DFT results

| crystal | system | functional | remark | result |
|---|---|---|---|---|
| amorphous indium gallium oxide with an atomic In:Ga ratio of 3:1 | Ga atom (neighbours O at 1.80, 1.81 and 1.90 Å; nearest metal Ga at 3.03 Å; 1.95 Å from the defect) with the most spin in its sphere at an O vacancy (charge +1; the missing O was bonded to 2 In and 1 Ga; nearest metals Ga at 2.0 Å, In at 2.3 Å, In at 2.4 Å, Ga at 2.9 Å and In at 3.5 Å) | HSE06 on r2SCAN geometries | not checked against measurements; a learned potential made the glass; it may ionize in a larger cell; this method's Ga and In couplings were 30 to 70% too small in two measured radicals; the isotropic part lacks core polarization; this form is never the stable one in HSE06 | A$_{iso}$(⁶⁹Ga) 1170 MHz; smallest-magnitude principal value of the ⁶⁹Ga hyperfine tensor 1129 MHz; intermediate-magnitude principal value of the ⁶⁹Ga hyperfine tensor 1130 MHz; principal ⁶⁹Ga hyperfine coupling constant of largest magnitude 1251 MHz |
| amorphous gallium zinc oxide with an atomic Ga:Zn ratio of 5:1 | Ga atom (neighbours O at 1.82, 1.83, 1.87 and 1.88 Å; nearest metal Ga at 2.97 Å; 4.37 Å from the defect) at an O vacancy (charge +1; the missing O was bonded to 3 Ga; nearest metals Ga at 1.8 Å, Ga at 1.9 Å, Ga at 2.9 Å, Zn at 3.7 Å and Ga at 3.7 Å) | LAK on r2SCAN geometries | not checked against measurements; a learned potential made the glass; the isotropic part lacks core polarization; this form is never the stable one in HSE06 | A$_{iso}$(⁶⁹Ga) 53.1 MHz; smallest-magnitude principal value of the ⁶⁹Ga hyperfine tensor 50.1 MHz; intermediate-magnitude principal value of the ⁶⁹Ga hyperfine tensor 50.4 MHz; principal ⁶⁹Ga hyperfine coupling constant of largest magnitude 59.0 MHz |
| amorphous InGaZnO$_{4}$ | Ga atom (neighbours O at 1.79, 1.83, 1.88 and 1.89 Å; nearest metal Ga at 3.08 Å; 4.19 Å from the defect) at interstitial H (charge 0; as H on metal; nearest metals Zn at 1.7 Å, Zn at 2.7 Å, Zn at 2.8 Å, Ga at 2.9 Å and Zn at 3.0 Å) | r2SCAN | a learned potential made the glass; this method's Ga and In couplings were 30 to 70% too small in two measured radicals; the isotropic part lacks core polarization; this form is never the stable one in HSE06 | A$_{iso}$(⁶⁹Ga) 15.6 MHz; smallest-magnitude principal value of the ⁶⁹Ga hyperfine tensor 11.6 MHz; intermediate-magnitude principal value of the ⁶⁹Ga hyperfine tensor 12.0 MHz; principal ⁶⁹Ga hyperfine coupling constant of largest magnitude 23.3 MHz |
| amorphous Ga$_{2}$O$_{3}$ | Ga atom (neighbours O at 1.83, 1.86, 1.87 and 1.87 Å; nearest metal Ga at 2.78 Å; 4.01 Å from the defect) at an O vacancy (charge +1; the missing O was bonded to 3 Ga; nearest metals Ga at 1.7 Å, Ga at 2.0 Å, Ga at 2.3 Å, Ga at 3.1 Å and Ga at 3.6 Å) | r2SCAN | not checked against measurements; a learned potential made the glass; this method's Ga and In couplings were 30 to 70% too small in two measured radicals; the isotropic part lacks core polarization; this form is never the stable one in HSE06 | A$_{iso}$(⁶⁹Ga) 101 MHz; smallest-magnitude principal value of the ⁶⁹Ga hyperfine tensor 98.0 MHz; intermediate-magnitude principal value of the ⁶⁹Ga hyperfine tensor 98.0 MHz; principal ⁶⁹Ga hyperfine coupling constant of largest magnitude 106 MHz |
| amorphous gallium zinc oxide with an atomic Ga:Zn ratio of 2:1 | metal with the most spin at an O vacancy holding one H (charge 0; with one electron trapped on metals) | HSE06 on r2SCAN geometries | not checked against measurements; a learned potential made the glass; this method's Ga and In couplings were 30 to 70% too small in two measured radicals; the isotropic part lacks core polarization; such forms are almost never the stable ones; some sites may ionize in a larger cell | isotropic ⁶⁹Ga hyperfine coupling (mean over 13 sites where that is Ga) 2247 MHz; isotropic ⁶⁹Ga hyperfine coupling (lowest of 13 sites where that is Ga) 1052 MHz; isotropic ⁶⁹Ga hyperfine coupling (highest of 13 sites where that is Ga) 3865 MHz; scatter (1σ) of the isotropic ⁶⁹Ga hyperfine coupling (over 13 sites where that is Ga) 962 MHz |
| amorphous indium gallium oxide with an atomic In:Ga ratio of 1:5 | Ga atom (neighbours O at 1.80, 1.83, 1.88 and 1.89 Å; nearest metal Ga at 3.05 Å; 4.66 Å from the defect) at an O vacancy (charge +1; the missing O was bonded to 3 Ga; nearest metals Ga at 1.8 Å, Ga at 1.8 Å, Ga at 2.1 Å, Ga at 3.6 Å and Ga at 3.7 Å) | LAK on r2SCAN geometries | not checked against measurements; a learned potential made the glass; the isotropic part lacks core polarization; this form is never the stable one in HSE06 | A$_{iso}$(⁶⁹Ga) 83.3 MHz; smallest-magnitude principal value of the ⁶⁹Ga hyperfine tensor 80.7 MHz; intermediate-magnitude principal value of the ⁶⁹Ga hyperfine tensor 81.2 MHz; principal ⁶⁹Ga hyperfine coupling constant of largest magnitude 88.1 MHz |
| amorphous indium gallium oxide with an atomic In:Ga ratio of 1:2 | Ga atom (neighbours O at 1.84, 1.94, 1.95 and 1.97 Å; nearest metal Ga at 2.68 Å; 1.86 Å from the defect) at an O vacancy (charge +1; the missing O was bonded to 3 Ga; nearest metals Ga at 1.6 Å, Ga at 1.9 Å, Ga at 2.2 Å, In at 3.2 Å and Ga at 3.7 Å) | HSE06 on r2SCAN geometries | not checked against measurements; a learned potential made the glass; this method's Ga and In couplings were 30 to 70% too small in two measured radicals; the isotropic part lacks core polarization; this form is never the stable one in HSE06 | A$_{iso}$(⁶⁹Ga) 711 MHz; smallest-magnitude principal value of the ⁶⁹Ga hyperfine tensor 672 MHz; intermediate-magnitude principal value of the ⁶⁹Ga hyperfine tensor 673 MHz; principal ⁶⁹Ga hyperfine coupling constant of largest magnitude 788 MHz |
| amorphous In-Ga-Zn oxide (In:Ga:Zn = 2:3:1) | Ga atom (neighbours O at 1.80, 1.87, 1.87 and 1.89 Å; nearest metal Ga at 3.11 Å; 4.17 Å from the defect) at an O vacancy (charge +1; the missing O was bonded to 2 In, 1 Ga and 1 Zn; nearest metals In at 1.9 Å, Zn at 2.2 Å, In at 2.4 Å, Ga at 2.6 Å and Ga at 3.7 Å) | LAK on r2SCAN geometries | not checked against measurements; a learned potential made the glass; it may ionize in a larger cell; the isotropic part lacks core polarization; this form is never the stable one in HSE06 | A$_{iso}$(⁶⁹Ga) 81.3 MHz; smallest-magnitude principal value of the ⁶⁹Ga hyperfine tensor 78.3 MHz; intermediate-magnitude principal value of the ⁶⁹Ga hyperfine tensor 78.7 MHz; principal ⁶⁹Ga hyperfine coupling constant of largest magnitude 87.1 MHz |
| amorphous Ga-Zn oxide (Ga:Zn = 1:1) | Ga atom (neighbours O at 1.83, 1.83 and 1.92 Å; nearest metal Ga at 2.61 Å; 4.38 Å from the defect) with the most spin in its sphere at an O vacancy holding one H (charge 0; as H on metal; the missing O was bonded to 3 Ga; nearest metals Ga at 1.8 Å, Ga at 1.9 Å, Ga at 2.3 Å, Zn at 3.1 Å and Zn at 3.2 Å) | r2SCAN | not checked against measurements; a learned potential made the glass; this method's Ga and In couplings were 30 to 70% too small in two measured radicals; the isotropic part lacks core polarization; this form is never the stable one in HSE06 | A$_{iso}$(⁶⁹Ga) 1594 MHz; smallest-magnitude principal value of the ⁶⁹Ga hyperfine tensor 1528 MHz; intermediate-magnitude principal value of the ⁶⁹Ga hyperfine tensor 1532 MHz; principal ⁶⁹Ga hyperfine coupling constant of largest magnitude 1722 MHz |
| In-Ga-Zn oxide (amorphous, 1:3:6 metal atomic ratio) | Ga atom (neighbours O at 1.83, 1.83 and 1.85 Å; H at 1.69 Å; nearest metal Zn at 3.02 Å; 1.69 Å from the defect) at an O vacancy holding one H (charge 0; as H on metal; the missing O was bonded to 1 Ga and 3 Zn; nearest metals Zn at 1.8 Å, Ga at 1.9 Å, Zn at 2.2 Å, Zn at 2.7 Å and Zn at 3.5 Å) | r2SCAN | not checked against measurements; a learned potential made the glass; it may ionize in a larger cell; this method's Ga and In couplings were 30 to 70% too small in two measured radicals; the isotropic part lacks core polarization; this form is never the stable one in HSE06 | A$_{iso}$(⁶⁹Ga) 278 MHz; smallest-magnitude principal value of the ⁶⁹Ga hyperfine tensor 261 MHz; intermediate-magnitude principal value of the ⁶⁹Ga hyperfine tensor 262 MHz; principal ⁶⁹Ga hyperfine coupling constant of largest magnitude 312 MHz |
| In-Ga-Zn oxide (amorphous, 1:4:1 metal atomic ratio) | Ga atom (neighbours O at 1.84, 1.86 and 1.86 Å; nearest metal Ga at 2.90 Å; 1.81 Å from the defect) with the most spin in its sphere at an O vacancy (charge +1; the missing O was bonded to 1 In and 2 Ga; nearest metals Ga at 1.5 Å, Ga at 1.8 Å, In at 2.2 Å, Ga at 3.4 Å and In at 3.4 Å) | LAK on r2SCAN geometries | not checked against measurements; a learned potential made the glass; the isotropic part lacks core polarization; this form is never the stable one in HSE06 | A$_{iso}$(⁶⁹Ga) 902 MHz; smallest-magnitude principal value of the ⁶⁹Ga hyperfine tensor 841 MHz; intermediate-magnitude principal value of the ⁶⁹Ga hyperfine tensor 847 MHz; principal ⁶⁹Ga hyperfine coupling constant of largest magnitude 1018 MHz |
| In-Ga-Zn oxide (amorphous, 1:1:2 metal atomic ratio) | Ga atom (neighbours O at 1.80, 1.83 and 1.87 Å; nearest metal Zn at 2.75 Å; 1.88 Å from the defect) with the most spin in its sphere at an O vacancy (charge +1; the missing O was bonded to 1 In, 1 Ga and 2 Zn; nearest metals Zn at 1.8 Å, Ga at 1.9 Å, In at 2.2 Å, Zn at 2.4 Å and In at 3.4 Å) | LAK on r2SCAN geometries | not checked against measurements; a learned potential made the glass; it may ionize in a larger cell; the isotropic part lacks core polarization; this form is never the stable one in HSE06 | A$_{iso}$(⁶⁹Ga) 967 MHz; smallest-magnitude principal value of the ⁶⁹Ga hyperfine tensor 909 MHz; intermediate-magnitude principal value of the ⁶⁹Ga hyperfine tensor 912 MHz; principal ⁶⁹Ga hyperfine coupling constant of largest magnitude 1081 MHz |